Task: estimate the DFT-PBEsol result for Al3AsP2 (space group P3m1, No. 156).
Answer: cell volume per atom 21 A^3/atom

Q: What does DFT (LDA) give for AsB2N (space group P-6m2, No. 187) (fixed B2NP cell) (remark: without LO-TO splitting)?
A: The maximum zone-center phonon frequency (no LO-TO splitting) is 1376 cm^-1.